Simulation summary

| crystal | symmetry | method | 450 nm reflectance [%] | 550 nm reflectance [%] | 633 nm reflectance [%] | 650 nm reflectance [%] |
|---|---|---|---|---|---|---|
| La4YS4 | I4/m | r2SCAN+rVV10 | 28 | 35 | 53 | 57 |